First-principles data

At the r2SCAN+rVV10 level, the band of the bend of OH bonded to Si (mixed with the Si-O stretch of OH bonded to Si; the higher in wavenumber of 2 such; one mode per cell) at the reacting site before the step O-HfCl3* + N2H4 → O-HfCl2(NHNH2)* + HCl (earlier: HfCl4 binds at O-H and loses Cl as HCl) on α-cristobalite SiO2(101) with 4.9 single silanols per nm² (1.6 nm² cell) shows a share of the named motion in the band of 57 %.